LC-ωPBE-D3(BJ)/SMD//B3LYP-D4 run on Si-Sn bond breaking by HF2⁻(aq) in SiGeSn modeled as a Si(OH)3-SnH3 cluster, with 3 extra explicit water molecules and 1 M etchant, via an associative route (remark: this method missed its lab check) finished: Gibbs energy barrier at 25 °C (largest rise from the reactants or any minimum reached first) = 48.9 kJ/mol, log10 of the Eyring rate per bond in s⁻¹ (25 °C, 1 mol/L of etchant) = 4.2
PBE0-D3(BJ)/SMD//B3LYP-D4 run on aqueous Ge-O scission with H3PO4 as the etching species (Ge(OH)2F-OSiH3 cluster for SiGe oxide), 3 extra explicit H2O, [etchant] = 1 M, associative alternative to the lowest pathway found (remark: this method missed its lab check) finished: Gibbs energy barrier at 25 °C (largest rise from the reactants or any minimum reached first) = 47.8 kJ/mol
ωB97M-V/SMD//B3LYP-D4 run on aqueous cleavage of the B-N bond of B(OH)2-NHBH2 (a cluster model of boron nitride) by HF, with 3 extra explicit water molecules and 1 M etchant, via an associative route (remark: this method missed its lab check) finished: Gibbs energy barrier at 25 °C (largest rise from the reactants or any minimum reached first) = 68.9 kJ/mol, log10 of the Eyring rate per bond in s⁻¹ (25 °C, 1 mol/L of etchant) = 0.7, log10 of the second-order Eyring rate constant per bond in L mol⁻¹ s⁻¹ (25 °C, dilute limit) = 0.7
PBE0-D3(BJ)/SMD//B3LYP-D4 run on reaction of the SiGe model cluster SiH2(GeH3)-GeH3 with HF2⁻ and NH4⁺ in water that breaks the Si–Ge bond, microsolvated by 3 additional H2O, c(preassociated etchant) = 1 mol/L, competing associative path, not the lowest path found (remark: this method missed its lab check; ωB97M-V's barriers for Ge and SiGe are far above those from measured etch rates) finished: Gibbs energy barrier at 25 °C (largest rise from the reactants or any minimum reached first) = 98.8 kJ/mol
PBE0-D3(BJ)/SMD//B3LYP-D4 run on the aqueous cleavage of the Ge-Ge bond of GeH(OH)2-GeH3 (a cluster model of germanium) by HF2⁻, 3 further explicit waters, etchant at 1 mol/L, associative path (remark: this method missed its lab check; ωB97M-V's barriers for Ge and SiGe are far above those from measured etch rates) finished: Gibbs energy barrier at 25 °C (largest rise from the reactants or any minimum reached first) = 121.0 kJ/mol, log10 of the Eyring rate per bond in s⁻¹ (25 °C, 1 mol/L of etchant) = -8.4
LC-ωPBE-D3(BJ)/SMD//B3LYP-D4 run on the aqueous cleavage of the Si-N bond of Si(NH2)3-NHSi(CH3)3 (a cluster model of SiCN) by F⁻, 3 further explicit waters, etchant at 1 mol/L, associative path (remark: this method missed its lab check; ωB97M-V's Si-N barriers are far below those from measured etch rates) finished: Gibbs energy barrier at 25 °C (largest rise from the reactants or any minimum reached first) = 88.3 kJ/mol, log10 of the Eyring rate per bond in s⁻¹ (25 °C, 1 mol/L of etchant) = -2.7
ωB97M-V/SMD//B3LYP-D4 run on oxidation of the Si–H bond in the SiGe cluster model SiH(GeH3)F–H by H2O2 in aqueous solution, microsolvated by 3 additional H2O, c(etchant) = 1 mol/L, oxidation in multiple steps (remark: this method missed its lab check) finished: Gibbs energy barrier at 25 °C (largest rise from the reactants or any minimum reached first) = 104.2 kJ/mol, log10 of the Eyring rate per bond in s⁻¹ (25 °C, 1 mol/L of etchant) = -5.5, log10 of the second-order Eyring rate constant per bond in L mol⁻¹ s⁻¹ (25 °C, dilute limit) = -5.5
LC-ωPBE-D3(BJ)/SMD//B3LYP-D4 run on aqueous Si–H hydrolysis on silicon with H3PO4 as promoter (cluster model: SiH(SiH3)2-H), direct mechanism with no adduct intermediate, 3 additional explicit waters, etchant concentration 1 mol/L (remark: this method missed its lab check) finished: Gibbs energy barrier at 25 °C (largest rise from the reactants or any minimum reached first) = 129.2 kJ/mol, log10 of the Eyring rate per bond in s⁻¹ (25 °C, 1 mol/L of etchant) = -9.8
r²SCAN-D4/SMD//B3LYP-D4 run on reaction in water of the HF2⁻ anion with the silicon nitride model compound Si(NH2)2F-NH2 to break the Si–N bond, 3 extra explicit H2O, [etchant] = 1 M, associative alternative to the lowest pathway found (remark: this method missed its lab check; ωB97M-V's Si-N barriers are far below those from measured etch rates) finished: Gibbs energy barrier at 25 °C (largest rise from the reactants or any minimum reached first) = 33.5 kJ/mol
ωB97M-V/SMD//B3LYP-D4 run on aqueous cleavage of the B-O bond of B(OH)2-OSi(OH)3 (a cluster model of borosilicate glass) by F⁻ with NH4⁺, associative reaction path, 1 M etchant as a preformed complex, 3 added explicit waters (remark: this method missed its lab check) finished: Gibbs energy barrier at 25 °C (largest rise from the reactants or any minimum reached first) = 58.0 kJ/mol, log10 of the Eyring rate per bond in s⁻¹ (25 °C, 1 mol/L of preassociated etchant) = 2.6
ωB97M-V/C-PCM//B3LYP-D4 run on Si-O bond cleavage in Si(OH)3-OH by H3PO4 in aqueous solution, with 3 extra explicit water molecules and 1 M etchant, via an associative route (remark: this method missed its lab check) finished: Gibbs energy barrier at 25 °C (largest rise from the reactants or any minimum reached first) = 61.5 kJ/mol, log10 of the Eyring rate per bond in s⁻¹ (25 °C, 1 mol/L of etchant) = 2.0
ωB97M-V/C-PCM//B3LYP-D4 run on aqueous oxidation of the Si-H bond of Si(OSiH3)(SiH3)(OH)-H (a cluster model of silicon with oxygen) by peracetic acid, microsolvated by 3 additional H2O, c(etchant) = 1 mol/L, oxidation in multiple steps (remark: this method missed its lab check) finished: Gibbs energy barrier at 25 °C (largest rise from the reactants or any minimum reached first) = 101.0 kJ/mol, log10 of the Eyring rate per bond in s⁻¹ (25 °C, 1 mol/L of etchant) = -4.9
PBE0-D3(BJ)/SMD//B3LYP-D4 run on wet-etch step in which aqueous F⁻ breaks the Ti-O bond of the TiO2 cluster model Ti(OH)3-OTi(OH)3, explicit solvation by 3 extra H2O, etchant conc. 1 M, alternate mechanism to the lowest found, via initial addition of the new ligand to the metal (remark: this method missed its lab check; the metal has fewer neighbors than in many solids, so may react far more easily than its film; the metal may hold too few waters; ωB97M-V's barriers on metals are below measured ones; forms with a further bridge, which can be much lower, were left out) finished: Gibbs energy barrier at 25 °C (largest rise from the reactants or any minimum reached first) = 43.9 kJ/mol
ωB97M-V/SMD//B3LYP-D4 run on the aqueous cleavage of the Ge-O bond of GeCl3-OGeH3 (a cluster model of GeO2) by H2O2 (keeping its O-O bond), 3 further explicit waters, etchant at 1 mol/L, associative path (remark: this method missed its lab check) finished: Gibbs energy barrier at 25 °C (largest rise from the reactants or any minimum reached first) = 60.0 kJ/mol, log10 of the Eyring rate per bond in s⁻¹ (25 °C, 1 mol/L of etchant) = 2.3, log10 of the second-order Eyring rate constant per bond in L mol⁻¹ s⁻¹ (25 °C, dilute limit) = 2.3
ωB97M-V/SMD//B3LYP-D4 run on In-Sb bond breaking by OH⁻(aq) in InSb modeled as an InCl2(H2O)-SbH2 cluster, 3 further explicit waters, etchant at 1 mol/L, an alternative to the lowest path found, hydrolysis (remark: this method missed its lab check; the metal has fewer neighbors than in many solids, so may react far more easily than its film; the metal may hold too few waters; ωB97M-V's barriers on metals are below measured ones) finished: Gibbs energy barrier at 25 °C (largest rise from the reactants or any minimum reached first) = 147.8 kJ/mol
r²SCAN-D4/SMD//B3LYP-D4 run on Ge–H bond cleavage by F⁻ in the germanium cluster model GeH2(GeH3)–H in aqueous solution, direct mechanism with no adduct intermediate, 3 additional explicit waters, etchant concentration 1 mol/L (remark: this method missed its lab check; ωB97M-V's barriers for Ge and SiGe are far above those from measured etch rates) finished: Gibbs energy barrier at 25 °C (largest rise from the reactants or any minimum reached first) = 157.3 kJ/mol, log10 of the Eyring rate per bond in s⁻¹ (25 °C, 1 mol/L of etchant) = -14.8
ωB97M-V/C-PCM//B3LYP-D4 run on wet-etch step in which aqueous F⁻ breaks the Si-O bond of the SiO2 cluster model Si(OH)3-OSi(OH)3, with 6 extra explicit water molecules and 1 M etchant, via an associative route (remark: this method missed its lab check) finished: Gibbs energy barrier at 25 °C (largest rise from the reactants or any minimum reached first) = 61.3 kJ/mol, log10 of the Eyring rate per bond in s⁻¹ (25 °C, 1 mol/L of etchant) = 2.1
PBE0-D3(BJ)/SMD//B3LYP-D4 run on the aqueous cleavage of the Si-Si bond of SiF-Si at a corner of a ten-atom cage cut from silicon and capped with H, as on a (111) face (a cluster model of silicon) by HF, 3 further explicit waters, etchant at 1 mol/L, associative path (remark: this method missed its lab check; a lower path may exist) finished: Gibbs energy barrier at 25 °C (largest rise from the reactants or any minimum reached first) = 108.5 kJ/mol, log10 of the Eyring rate per bond in s⁻¹ (25 °C, 1 mol/L of etchant) = -6.2
PBE0-D3(BJ)/SMD//B3LYP-D4 run on aqueous oxidation of the Ge-Si bond of GeH-Si at a corner of a ten-atom cage cut from silicon and capped with H, as on a (111) face, with Si elsewhere (a cluster model of SiGe) by peracetic acid, microsolvated by 3 additional H2O, c(etchant) = 1 mol/L, oxidation in multiple steps (remark: this method missed its lab check; ωB97M-V's barriers for Ge and SiGe are far above those from measured etch rates) finished: Gibbs energy barrier at 25 °C (largest rise from the reactants or any minimum reached first) = 99.9 kJ/mol, log10 of the Eyring rate per bond in s⁻¹ (25 °C, 1 mol/L of etchant) = -4.7
ωB97M-V/C-PCM//B3LYP-D4 run on the aqueous cleavage of the Si-F bond of SiH(SiH3)2-F (a cluster model of silicon after a halogen's etch) by OH⁻, 3 further explicit waters, etchant at 1 mol/L, associative path (remark: this method missed its lab check; rough, as its top isn't a saddle) finished: Gibbs energy barrier at 25 °C (largest rise from the reactants or any minimum reached first) = 35.8 kJ/mol, log10 of the Eyring rate per bond in s⁻¹ (25 °C, 1 mol/L of etchant) = 6.5
LC-ωPBE-D3(BJ)/SMD//B3LYP-D4 run on Mo-O hydrolysis step in acidic wet etching of MoO3 (modeled by the MoO2(OH)-OMoO2OH cluster) with aqueous H3O⁺, 3 more waters included explicitly, 1 mol dm⁻³ etchant, proceeds by hydrolysis (remark: this method missed its lab check; rough, as its top isn't a saddle; probably too high, as the hydronium must stay beside the bond; the metal has fewer neighbors than in many solids, so may react far more easily than its film; the metal may hold too few waters; ωB97M-V's barriers on metals are below measured ones; forms with a further bridge, which can be much lower, were left out) finished: Gibbs energy barrier at 25 °C (largest rise from the reactants or any minimum reached first) = 55.8 kJ/mol, log10 of the Eyring rate per bond in s⁻¹ (25 °C, 1 mol/L of etchant) = 3.0
r²SCAN-D4/SMD//B3LYP-D4 run on aqueous cleavage of the Zn-O bond of Zn(OH)(H2O)2-OZn(OH)(H2O)2 (a cluster model of an oxide of In, Ga, Zn or Sn, such as IGZO or ITO) by acid hydrolysis with H3O⁺, 3 more waters included explicitly, 1 mol dm⁻³ etchant, proceeds by hydrolysis (remark: this method missed its lab check; a structure keeps a stray imaginary mode; the metal has fewer neighbors than in many solids, so may react far more easily than its film; the metal may hold too few waters; ωB97M-V's barriers on metals are below measured ones; forms with a further bridge, which can be much lower, were left out) finished: Gibbs energy barrier at 25 °C (largest rise from the reactants or any minimum reached first) = 23.9 kJ/mol, log10 of the Eyring rate per bond in s⁻¹ (25 °C, 1 mol/L of etchant) = 8.6
r²SCAN-D4/SMD//B3LYP-D4 run on Si-O hydrolysis step in acidic wet etching of SiO2 (modeled by the Si(OH)2F-OSi(OH)3 cluster) with aqueous H3O⁺, 3 extra explicit H2O, [etchant] = 1 M, associative alternative to the lowest pathway found (remark: this method missed its lab check; probably too high, as the hydronium must stay beside the bond) finished: Gibbs energy barrier at 25 °C (largest rise from the reactants or any minimum reached first) = 73.9 kJ/mol
ωB97M-V/SMD//B3LYP-D4 run on aqueous cleavage of the Ge-O bond of Ge(GeH3)3-OH (a cluster model of germanium) by H2O2 (keeping its O-O bond), with 3 extra explicit water molecules and 1 M etchant, via an associative route (remark: this method missed its lab check) finished: Gibbs energy barrier at 25 °C (largest rise from the reactants or any minimum reached first) = 104.5 kJ/mol, log10 of the Eyring rate per bond in s⁻¹ (25 °C, 1 mol/L of etchant) = -5.5, log10 of the second-order Eyring rate constant per bond in L mol⁻¹ s⁻¹ (25 °C, dilute limit) = -5.5
PBE0-D3(BJ)/SMD//B3LYP-D4 run on Si-N bond breaking in silicon nitride (modeled by the cluster Si(NHSiH3)3-NH2) by an aqueous etchant of HF plus H3PO4, associative reaction path, 1 M etchant as a preformed complex, 3 added explicit waters (remark: this method missed its lab check; ωB97M-V's Si-N barriers are far below those from measured etch rates) finished: Gibbs energy barrier at 25 °C (largest rise from the reactants or any minimum reached first, even off the path) = 70.1 kJ/mol, log10 of the Eyring rate per bond in s⁻¹ (25 °C, 1 mol/L of preassociated etchant) = 0.5
r²SCAN-D4/SMD//B3LYP-D4 run on H2PO4⁻ attack on Zn(OH)(H2O)2–OZn(OH)(H2O)2 with Zn–O bond rupture in water (molecular model of indium, gallium, zinc or tin oxides such as IGZO or ITO), explicit solvation by 3 extra H2O, etchant conc. 1 M, alternate mechanism to the lowest found, via initial addition of the new ligand to the metal (remark: this method missed its lab check; the metal has fewer neighbors than in many solids, so may react far more easily than its film; the metal may hold too few waters; ωB97M-V's barriers on metals are below measured ones; forms with a further bridge, which can be much lower, were left out) finished: Gibbs energy barrier at 25 °C (largest rise from the reactants or any minimum reached first) = 28.6 kJ/mol
LC-ωPBE-D3(BJ)/SMD//B3LYP-D4 run on Si-O bond-breaking step in wet etching of low-k SiCOH (modeled by the Si(OSiH3)2(CH3)-OSiH3 cluster) by aqueous OH⁻, with 3 extra explicit water molecules and 1 M etchant, via an associative route (remark: this method missed its lab check) finished: Gibbs energy barrier at 25 °C (largest rise from the reactants or any minimum reached first) = 65.9 kJ/mol, log10 of the Eyring rate per bond in s⁻¹ (25 °C, 1 mol/L of etchant) = 1.2
ωB97M-V/C-PCM//B3LYP-D4 run on aqueous cleavage of the Si-O bond of Si(CH3)-O at a corner of the cage Si4O6, whose other corners bear H (a cluster model of a low-k organosilicate) by acid hydrolysis with H3O⁺, 3 extra explicit H2O, [etchant] = 1 M, associative alternative to the lowest pathway found (remark: this method missed its lab check; probably too high, as the hydronium must stay beside the bond) finished: Gibbs energy barrier at 25 °C (largest rise from the reactants or any minimum reached first) = 93.6 kJ/mol
PBE0-D3(BJ)/SMD//B3LYP-D4 run on the aqueous cleavage of the Si-Ge bond of SiH(GeH3)2-GeH3 (a cluster model of SiGe) by F⁻, 3 further explicit waters, etchant at 1 mol/L, an alternative to the lowest path found, associative path (remark: this method missed its lab check; rough, as a constrained structure stands in for a saddle; ωB97M-V's barriers for Ge and SiGe are far above those from measured etch rates) finished: Gibbs energy barrier at 25 °C (largest rise from the reactants or any minimum reached first) = 109.0 kJ/mol
ωB97M-V/C-PCM//B3LYP-D4 run on F⁻-induced Si-O bond rupture with NH4⁺ present in the SiF3-OSiH3 cluster model of SiO2 in aqueous media, associative reaction path, 1 M etchant as a preformed complex, 3 added explicit waters (remark: this method missed its lab check) finished: Gibbs energy barrier at 25 °C (largest rise from the reactants or any minimum reached first) = 39.0 kJ/mol, log10 of the Eyring rate per bond in s⁻¹ (25 °C, 1 mol/L of preassociated etchant) = 6.0
ωB97M-V/SMD//B3LYP-D4 run on Si-O bond breaking by HF2⁻(aq) in SiO2 modeled as a Si(OSiH3)2F-OSiH3 cluster, 3 extra explicit H2O, [etchant] = 1 M, associative alternative to the lowest pathway found (remark: this method missed its lab check) finished: Gibbs energy barrier at 25 °C (largest rise from the reactants or any minimum reached first) = 47.6 kJ/mol
PBE0-D3(BJ)/SMD//B3LYP-D4 run on the aqueous cleavage of the Zr-O bond of ZrF3-OZr(OH)3 (a cluster model of ZrO2) by HF with H3O⁺, 3 further explicit waters, etchant at 1 mol/L, its parts already together, a second alternative to the lowest path found, a path on which the metal first binds the new group (remark: this method missed its lab check; the metal has fewer neighbors than in many solids, so may react far more easily than its film; the metal may hold too few waters; ωB97M-V's barriers on metals are below measured ones; forms with a further bridge, which can be much lower, were left out) finished: Gibbs energy barrier at 25 °C (largest rise from the reactants or any minimum reached first) = 58.5 kJ/mol